DFT results

Crystal	Case	Method	Remark	vdW surface coverage fraction	Largest pinhole diameter [angstrom]	⟨z_top⟩ of the adsorbed molecules relative to the surface [angstrom]
amorphous Al₂O₃ with 7.2×10¹⁴ OH/cm²	full inhibitor layer of N,N-dimethylaniline (bound by PhNMe2 → PhNMe2*), 1.11 nm² cell, 0.9 molecules per nm²	r2SCAN+rVV10	another form might fill its gaps; one patch of a glass that a learned potential made; the slab has a lower form; this layer may not form	0.43	6.0	2.6
amorphous Si₃N₄, surface groups: 4.3 NH₂/nm² + 4.3 NH/nm²	inhibitor layer of 2,2,6,6-tetramethyl-3,5-heptanedione (enol) (bound by Hthd + NH2* → C11H19O2* + NH3), 1.16 nm² cell, 0.9 molecules per nm²	r2SCAN+rVV10	one patch of a glass that a learned potential made; the slab has a lower form; this layer may not form	0.47	5.2	4.8